Simulation summary

| Compound | System | Functional | Substitutional energy [eV] |
|---|---|---|---|
| γ′-Co₄N | C_N, site fraction 1/8 | GGA-PBEsol | 0.84 |